Simulation summary

- a-InGaZnO (In:Ga:Zn = 3:2:1), In atom (neighbours O at 2.11, 2.14, 2.19, 2.20, 2.21 and 2.38 Å; nearest metal Zn at 2.97 Å; 5.03 Å from the defect) at an O vacancy (charge +1; the missing O was bonded to 2 In and 2 Ga; nearest metals In at 2.1 Å, Ga at 2.3 Å, In at 2.3 Å, Ga at 2.4 Å and In at 3.0 Å): LAK on r2SCAN geometries (remark: a learned potential made the glass; it may ionize in a larger cell; this form is never the stable one in HSE06) atomic s spin population ρs in the PAW sphere 0.006 electrons, spin-up minus spin-down p occupancy of the atom's PAW sphere 0.000 electrons, local d spin magnetization in the PAW sphere 0.000 electrons